{"compound": "GaCu2AuSc4", "space_group": "R-3m", "method": "hybrid DFT (HSE06)", "density of states within about 0.2 eV of the Fermi level [states/eV per atom]": 0.533, "shear modulus (Hill average) [GPa]": 47.75, "Young's modulus (Hill average) [GPa]": 122.6, "elastic constant C11 [GPa]": 169.9, "elastic constant C12 [GPa]": 63.32, "elastic constant C13 [GPa]": 49.58}
{"compound": "CaLaCo4Ge4", "space_group": "P4/mmm", "method": "HSE03", "density of states within about 0.2 eV of the Fermi level [states/eV per atom]": 0.381}
{"compound": "Co4Fe3Ni", "space_group": "P-4m2", "system": "at 3 GPa", "method": "DFT (PBEsol)", "density of states within about 0.2 eV of the Fermi level [states/eV per atom]": 1.068, "spin polarisation near the Fermi level [%]": -51.60, "largest spin moment on one atom [μB]": 2.479, "orbital moment of the most magnetic element [μB]": 0.052}
{"compound": "Te3Se4", "space_group": "C2/m", "system": "pressurized to 3 GPa", "method": "PBEsol+D3", "density of states within about 0.2 eV of the Fermi level [states/eV per atom]": 0.204}
{"compound": "PbCuDy", "space_group": "F-43m", "method": "PBEsol+U", "density of states within about 0.2 eV of the Fermi level [states/eV per atom]": 2.613, "mean Fermi velocity [10⁵ m/s]": 0.472, "spin polarisation near the Fermi level [%]": -94.09, "largest spin moment on one atom [μB]": 4.814}
{"compound": "AgAuBa", "space_group": "C2/m", "system": "-1.5% [100] uniaxial strain", "method": "DFT (PBEsol)", "density of states within about 0.2 eV of the Fermi level [states/eV per atom]": 0.400, "energy relative to the unstrained cell [meV/atom]": 0.845, "uniaxial stress, positive in tension [GPa]": -0.694}
{"compound": "PbCuLa", "space_group": "P63mc", "method": "WC", "density of states within about 0.2 eV of the Fermi level [states/eV per atom]": 0.224}
{"compound": "MnCrHf2", "space_group": "Fm-3m", "system": "-3% [111] uniaxial strain", "method": "r²SCAN+SOC", "density of states within about 0.2 eV of the Fermi level [states/eV per atom]": 0.654, "largest spin moment on one atom [μB]": 2.654, "largest orbital moment on one atom, in size [μB]": 0.086}